* rhombohedral Al₂CoRu in No. 166: PBEsol electronic density of states near the Fermi level (within about 0.4 eV) 0.682 states/eV per atom
* monoclinic GeS₃SeSn in No. 12, neutral Cu in an interstitial position, 24-atom host supercell, chemical potentials taken from the elemental phases: PBE+D3(BJ) (remark: doubtful: it includes the strain energy of another functional's geometry) defect formation enthalpy ΔHf -0.4 eV
* monoclinic Cr₃S₄ in No. 12, (0 0 1) facet, 10.4 Å thin film: PBE (remark: not the ground state) electronic density of states near the Fermi level (within about 0.2 eV) 0.357 states/eV per atom, spin polarisation near the Fermi level 70.92 %, largest local magnetic moment (spin contribution) 3.569 μ_B
* Sn2GeSi in P3m1: SevenNet-l3i5 (machine-learned potential) formation energy 0.1 eV atom⁻¹
* monoclinic Cs₄P₃Sb₃ in No. 8: LDA (remark: doubtful: it includes the strain energy of another functional's geometry) formation energy -0.4 eV atom⁻¹
* monoclinic Ge₂O₈SiSn in No. 5: HSE06@PBE calculated widest band gap in the vicinity of the Fermi level 4.754 eV, calculated energy separation between the highest filled and lowest empty states 4.754 eV
* tetragonal BiPPd₂Sr in No. 107, (1 1 0) facet, 8.9 Å thin film: r²SCAN+rVV10 (remark: doubtful: the cells may differ in a second way, such as a distortion that only some of them made, so their differences needn't come from the stated change) electronic density of states near the Fermi level (within about 0.2 eV) 0.346 states/eV per atom
* triclinic AlAs₂Ga₂Sb in No. 1: PBE (remark: doubtful: the gap is so narrow that the bands may be inverted) me* 0.03 m_0
* tetragonal AgSe₂Te in No. 139: revPBE+D3(BJ) Hill-averaged shear modulus GH 29.43 GPa, Young's modulus (Voigt–Reuss–Hill average) 78.21 GPa, ω_max(Γ) of the simulation cell 171.2 cm⁻¹, Poisson's ratio νH in the Hill approximation 0.329, polycrystalline longitudinal elastic wave velocity vl 3.990 km s⁻¹, polycrystalline shear wave velocity 2.015 km s⁻¹
* monoclinic Co₃GeNiSi₃ in No. 6: PET-OMat-S (machine-learned potential) θD^el 496.7 K
* orthorhombic Co₂Si, (1 0 0) facet, 9.8 Å thin film: PBE electronic density of states near the Fermi level (within about 0.2 eV) 1.045 states/eV per atom, spin polarisation near the Fermi level -30.14 %, largest local magnetic moment (spin contribution) 1.474 μ_B
* monoclinic As₃Ga₆PSb₂ in No. 8: PBEsol a 5.556 Å, unit-cell edge length b 5.326 Å, unit cell dimension c 16.43 Å, lattice angle β of the conventional cell 90.13 degrees
* monoclinic GeO₆Si₂ in No. 5, N incorporated on the O sublattice (site 2 of 3), dopant: N, 4.17%: HSE06@PBE (remark: doubtful) calculated widest band gap in the vicinity of the Fermi level 3.103 eV
* demicheleite-(I) (BiSI) in Pnma, (010) surface, 4.2 Å film: PBE ionization energy 6.1 eV; vs experimental value: BiSI (Pnma): ionisation energy = 6.1 eV (approximate; BiOI contamination observed on sample surface)
* tetragonal F₄MgZn in No. 109: PBEsol bulk modulus B 107 GPa
* orthorhombic GeHfO₈TiZr in No. 47: PBEsol (remark: doubtful: it includes the strain energy of another functional's geometry) mixing energy relative to Hf₂TiGeO₈ and Zr₂TiGeO₈ in the Pmmm structure -0.021 meV per atom